Calculated properties

PBEsol at r²SCAN's lattice run on monoclinic HfO2 (P21/c, no. 14), Nb(Hf)–H(i) complex, charge state -1, C1 symmetry finished: d(H–Nb) at the defect = 1.799 Å